Formula  Symmetry  System  Functional  Calculated VBM–CBM gap [eV]
Cd3Zn3Se2Te4  P3m1  +2% uniaxial strain along [1-100]  GLLB-SC  0.6
cubic CsLiMoSe4  F-43m, cubic  -  DFT-PBEsol  1.1
orthorhombic ordered AlP0.25Sb0.75  Pmm2, orthorhombic  +2% equibiaxial strain in (001), other strain components zero  DFT-r2SCAN  1.0
Ga5AlAs6  P3m1  -  PW91  0.7